Calculated properties

a V_O centre in the near-interface region of the SiO₂/4H-SiC(112̄0) system (0.6 Å from interface 1 in a-SiO₂, coordinated by 2 Si) was studied in HSE06 (remark: one site in one model; this method missed its lab check), where its thermodynamic transition level ε(+1/0) relative to the valence band maximum of amorphous SiO₂ equals 2.52 eV and its CTL (+1/0) depth below the a-SiO₂ CBM equals 4.95 eV.

Within HSE06, an O vacancy near the o-Hf₀.₅Zr₀.₅O₂(100)/a-SiO₂ interface (site 0.7 Å inside orthorhombic Hf₀.₅Zr₀.₅O₂, counted from interface 1, coordinated to 1 Hf and 1 Zr) (remark: one site in one model; this method missed its lab check) is found to have a thermodynamic transition level ε(+1/0) relative to the valence band maximum of amorphous SiO₂ of 5.45 eV and a CTL (+1/0) depth below the a-SiO₂ CBM of 2.02 eV.